DFT results

PET-OMAD-S+D3(BJ) (machine-learned potential) gives a free-standing 2D crystal of lithium tetrachlorogallate (LiGaCl4) (C2/m) (1 monolayer) an E_form of -1.40 eV atom⁻¹.